clean Si(001)-2×1, with one Ge atom just under the site, reaction Si2H6(g) → Si2H5* + H* (dissociative adsorption) at the two atoms of one dimer (bare Si and bare Si), 2.36 nm² cell by transition-state theory on r²SCAN+rVV10 (remark: this method missed its lab check on barriers) -> log10[k(800 °C)/s⁻¹], starting from the adsorbed state 10.9, log10[k(1000 °C)/s⁻¹], starting from the adsorbed state 11.0
amorphous SiO2 with a surface OH concentration of 4.1 per nm², reaction OH* + MeSO3H → O3SMe* + H2O (surface group's replacement), 1.45 nm² cell by transition-state theory on RPBE//r²SCAN+rVV10 (remark: not checked against measurements; one patch of a glass that a learned potential made) -> log10[k(400 °C)/s⁻¹], starting from the adsorbed state 2.2
clean Si(001)-2×1, reaction Si3H8(g) → Si2H5* + SiH3* (dissociative adsorption; the two halves go to facing atoms of two dimer rows) at whichever two nearby dimer atoms give the lowest path (bare Si and bare Si), 2.36 nm² cell by transition-state theory on rev-vdW-DF2//r²SCAN+rVV10 (remark: r2SCAN+rVV10 missed its lab check on barriers; a lower path may exist; a state with two lone dangling bonds may have a lower, spin-polarized form; its electronic state is in doubt) -> log10[k(800 °C)/s⁻¹], starting from the adsorbed state 7.6, log10[k(1000 °C)/s⁻¹], starting from the adsorbed state 8.5